Task: estimate the DFT (LDA) result for a sheet of NiIBr.
Answer: net magnetization 0.6 μ_B/atom

Q: What does DFT-r2SCAN give for a neutral Pt-on-Cu antisite in PtCu2 (I4/mmm) (27-atom cell)?
A: The electronic DOS in a window of about ±0.4 eV centered on the Fermi energy is 0.445 states/eV per atom.